Computed values

We ran r2SCAN+rVV10 on LaAlO<sub>3</sub>(11−20) covered by Ir(111) (remark: this method failed a lab check: a work of adhesion's change between two substrates) and found that its separation work is 1.36 J/m^2, its metal–substrate work of adhesion W<sub>a</sub> (not exceeding 2σ_metal) is 1.36 J/m^2 and its angle of contact is 122 deg. When face-centered cubic Pt(110) deposited on rhombohedral perovskite LaCuO<sub>3</sub>(11-20), coincidence cell 2 is calculated with r2SCAN+rVV10, the ideal work of separation (W<sub>sep</sub>) is 2.44 J/m^2, the shortest film–substrate distance is 1.96 Å and the contact potential is -0.515 eV. We ran r2SCAN+rVV10 on L12 TmIn<sub>3</sub>(100) deposited on hexagonal WC(10-10) and found that its ideal work of separation (W<sub>sep</sub>) is 2.96 J/m^2, its shortest film–substrate distance is 2.23 Å and its contact potential is -1.84 eV. When Fm-3m Au(110) on Cmc21 BaZnF4(010) is calculated with r2SCAN+rVV10 (remark: this method failed a lab check: work of separation), the ideal work of separation (W<sub>sep</sub>) is 0.486 J/m^2. We ran r2SCAN+rVV10 on tetragonal Sn(100) deposited on face-centered cubic Pt(111), coincidence cell 2 and found that its ideal work of separation (W<sub>sep</sub>) is 2.97 J/m^2, its shortest film–substrate distance is 2.63 Å and its contact potential is -1.69 eV. We ran r2SCAN+rVV10 on TaN(10-10) (P-6m2) deposited on Nowotny–Juza LiZnN(110) (remark: this method failed a lab check: work of separation) and found that its ideal work of separation (W<sub>sep</sub>) is 1.29 J/m^2. When face-centered cubic Au(110) deposited on orthorhombic PbBi<sub>2</sub>S<sub>4</sub>(001) is calculated with r2SCAN+rVV10 (remark: this method failed a lab check: work of separation), the ideal work of separation (W<sub>sep</sub>) is 1.07 J/m^2. We ran r2SCAN+rVV10 on Fm-3m SnTe(100) on P63/mmc BN(0001), fit 2 and found that its ideal work of separation (W<sub>sep</sub>) is 0.330 J/m^2, its shortest film–substrate distance is 3.60 Å and its interface dipole barrier is 0.341 eV. We ran r2SCAN+rVV10 on Fm-3m Na2O(111) on Fd-3m Ge(111) and found that its ideal work of separation (W<sub>sep</sub>) is 0.631 J/m^2, its shortest film–substrate distance is 3.01 Å and its interface dipole barrier is -2.64 eV. When cubic RuSe<sub>2</sub>(100) deposited on cubic NaBr(100) is calculated with r2SCAN+rVV10, the ideal work of separation (W<sub>sep</sub>) is 0.519 J/m^2, the shortest film–substrate distance is 2.90 Å and the interface dipole barrier is 0.855 eV. We ran r2SCAN+rVV10 on rhombohedral KLaTe<sub>2</sub>(10-14) deposited on cubic BP(110) and found that its ideal work of separation (W<sub>sep</sub>) is 0.762 J/m^2, its shortest film–substrate distance is 2.39 Å and its interface dipole barrier is -1.32 eV. When α-Al(110) deposited on cubic IrP<sub>3</sub>(110), coincidence cell 2 is calculated with r2SCAN+rVV10 (remark: this method failed a lab check: work of separation), the ideal work of separation (W<sub>sep</sub>) is 2.64 J/m^2. We ran r2SCAN+rVV10 on zircon GdVO<sub>4</sub>(100) deposited on wurtzite-stannite Cu<sub>2</sub>ZnSiS<sub>4</sub>(010) and found that its ideal work of separation (W<sub>sep</sub>) is 0.806 J/m^2, its shortest film–substrate distance is 2.00 Å and its interface dipole barrier is 0.0111 eV. When rhombohedral NaTmS<sub>2</sub>(10-14) deposited on monoclinic Ga<sub>2</sub>Se<sub>3</sub>(010) is calculated with r2SCAN+rVV10, the ideal work of separation (W<sub>sep</sub>) is 0.650 J/m^2, the shortest film–substrate distance is 2.35 Å and the interface dipole barrier is -1.10 eV. When Fm-3m NaCl(100) on F-43m AlAs(100) is calculated with r2SCAN+rVV10, the ideal work of separation (W<sub>sep</sub>) is 0.474 J/m^2, the shortest film–substrate distance is 2.82 Å and the interface dipole barrier is -2.38 eV. We ran r2SCAN+rVV10 on tetragonal Ta<sub>4</sub>N<sub>5</sub>(100) deposited on face-centered cubic Au(100) and found that its ideal work of separation (W<sub>sep</sub>) is 2.24 J/m^2, its shortest film–substrate distance is 2.51 Å and its contact potential is -1.67 eV. When La2GeI2 (0001) with a potassium tetrachloroplatinate (111) overlayer is calculated with r2SCAN+rVV10, the ideal work of separation (W<sub>sep</sub>) is 0.135 J/m^2, the shortest film–substrate distance is 3.38 Å and the interface dipole barrier is 0.156 eV. We ran r2SCAN+rVV10 on B1 MgO(100) deposited on orthorhombic GeSe(100) and found that its ideal work of separation (W<sub>sep</sub>) is 0.462 J/m^2, its shortest film–substrate distance is 3.02 Å and its interface dipole barrier is -0.343 eV. When 1T-PtTe<sub>2</sub>(0001) deposited on hexagonal Hf(0001) is calculated with r2SCAN+rVV10, the ideal work of separation (W<sub>sep</sub>) is 2.18 J/m^2, the shortest film–substrate distance is 2.77 Å and the contact potential is -0.0368 eV. We ran r2SCAN+rVV10 on Cu3Au-type HfIr<sub>3</sub>(110) deposited on rhombohedral Sb(0001), coincidence cell 2 and found that its ideal work of separation (W<sub>sep</sub>) is 3.15 J/m^2, its shortest film–substrate distance is 2.66 Å and its contact potential is 0.508 eV. When Fm-3m BaF2(110) on Pnma YAlO3(100), fit 2 is calculated with r2SCAN+rVV10, the ideal work of separation (W<sub>sep</sub>) is 0.880 J/m^2, the shortest film–substrate distance is 1.89 Å and the interface dipole barrier is -2.95 eV. When cubic MgPd(111) deposited on TaN(10-11) (P-6m2) is calculated with r2SCAN+rVV10, the ideal work of separation (W<sub>sep</sub>) is 3.48 J/m^2, the shortest film–substrate distance is 2.30 Å and the contact potential is 0.118 eV. We ran r2SCAN+rVV10 on I-42d MgGeAs2(110) on Pnma GeS(100) and found that its ideal work of separation (W<sub>sep</sub>) is 0.343 J/m^2, its shortest film–substrate distance is 2.76 Å and its interface dipole barrier is 0.0856 eV. When tetragonal Y<sub>2</sub>BiO<sub>2</sub>(101) deposited on orthorhombic CaAg(010) is calculated with r2SCAN+rVV10, the ideal work of separation (W<sub>sep</sub>) is 1.35 J/m^2, the shortest film–substrate distance is 2.24 Å and the contact potential is 1.09 eV.